First-principles data

crystal; space group; case; expt.; theory; result
β-lithium arsenate; -; electrons as charge carriers; -; HSE06 + spin-orbit coupling; "Seebeck coefficient at 300 K (doping 1e+18 per cm³) -422 μV/K; Seebeck coefficient at 300 K (doping 1e+19 per cm³) -230 μV/K; Seebeck coefficient at 300 K (doping 1e+20 per cm³) -78 μV/K"
GeSe₄Sn; P-42c, No. 112; evaluated at temperature T = 300 K; -; r²SCAN+rVV10; "lattice thermal conductivity within one 100 nm grain (a) 1.2 W/(m K); lattice thermal conductivity within one 100 nm grain (b) 1.2 W/(m K); lattice thermal conductivity within one 100 nm grain (c) 1.4 W/(m K)"
yttrium platinum borocarbide; I4/mmm, No. 139; -; superconducting temperature = 10 K (LuNi2B2C type); r2SCAN; "electron phonon coupling lambda 1.29; three lowest branches share of lambda 39 %; superconducting temperature 19 K; superconducting temperature anisotropic 21 K; superconducting temperature by McMillan's formula 19 K; superconducting temperature by Allen and Dynes formula 21 K"
NaO₁₂Sb₃Sr₄; P2₁/c, No. 14; -; -; r2SCAN; "electron Frohlich coupling 2.32; electron polaron binding 143 meV; electron polaron mass 0.78 m_e; hole Frohlich coupling 5.54; mean longitudinal polar phonon 60 meV"
AlPSi; R3m, No. 160; -; -; r2SCAN; "rms displacement along one axis at 0 K (Al) 0.051 Å; rms displacement along one axis at 0 K (Si) 0.049 Å; rms displacement along one axis at 0 K (P) 0.048 Å"
TiCuGe; Pnma; -; -; r2SCAN; "plasma energy 2.5 eV; root mean square Fermi speed 0.24 ×10⁶ m/s; states of both spins at Fermi level 0.59 per eV per atom; electron phonon coupling lambda 0.31; transport electron phonon coupling 0.32; phonon energy below which half of the transport coupling lies 21 meV"
M'-lutetium tantalate; P2/c, No. 13; holes in the valence band; -; r²SCAN + spin-orbit coupling; "Seebeck coefficient at 600 K (doping 1e+18 per cm³) 792 μV/K; Seebeck coefficient at 600 K (doping 1e+19 per cm³) 594 μV/K; Seebeck coefficient at 600 K (doping 1e+20 per cm³) 398 μV/K; Seebeck coefficient at 600 K (doping 1e+21 per cm³) 219 μV/K"
PbFCl-type FNdSe; -; -; -; r2SCAN; "rms displacement along one axis at 298 K (Nd) 0.074 Å; rms displacement along one axis at 298 K (Se) 0.079 Å; rms displacement along one axis at 298 K (F) 0.095 Å"
Cr₃FeO₈Zn₂; R-3m, No. 166; evaluated at temperature T = 600 K; -; r²SCAN+U; "lattice thermal conductivity within one 100 nm grain (a) 7.9 W/(m K); lattice thermal conductivity within one 100 nm grain (b) 7.9 W/(m K); lattice thermal conductivity within one 100 nm grain (c) 7.4 W/(m K)"
BiO₆PtSc; P4₂nm, No. 102; -; -; r2SCAN; "rms displacement at 298 K (Bi, c) 0.051 Å; rms displacement at 298 K (Bi, perpendicular to c) 0.061 Å; rms displacement at 298 K (Pt, c) 0.046 Å; rms displacement at 298 K (Pt, perpendicular to c) 0.051 Å; rms displacement at 298 K (Sc, c) 0.059 Å; rms displacement at 298 K (Sc, perpendicular to c) 0.071 Å"
Fe6OF11; Cm; -; -; r²SCAN+U and HSE06; "largest shear thickness coupling k2 0.6 %; largest clamped film e31f 0.20 C/m²; largest harvesting figure 0.55 GPa"
O₆RhScSr₃; R-3c, No. 167; -; -; r2SCAN; "energy above hull 0.0 meV/atom; cohesive energy 5.75 eV/atom; density 5.64 g/cm³"
Al₈As₇Sb; F-43m, No. 216; -; -; r2SCAN; specific heat at 300 K 0.411 J/(g K)
FeO₆RhTe; P4₂nm, No. 102; -; -; r²SCAN+U and HSE06; "electronic permittivity 5.64; ionic permittivity 7.12; refractive index 2.38; birefringence 0.223; reflectance below the gap 0.166; electronic polarisability 14.2 Å³ per formula unit"
FeO₈Rh₃Zn₂; R-3m, No. 166; evaluated at temperature T = 300 K; -; r²SCAN+U; "lattice thermal conductivity (a) 34 W/(m K); lattice thermal conductivity (b) 34 W/(m K); lattice thermal conductivity (c) 26 W/(m K)"
H₄Na₂O₇Te₂; P-1, No. 2; holes in the valence band; -; HSE06 + spin-orbit coupling; "Seebeck coefficient at 900 K (doping 1e+18 per cm³) 794 μV/K; Seebeck coefficient at 900 K (doping 1e+19 per cm³) 596 μV/K; Seebeck coefficient at 900 K (doping 1e+20 per cm³) 397 μV/K; Seebeck coefficient at 900 K (doping 1e+21 per cm³) 199 μV/K"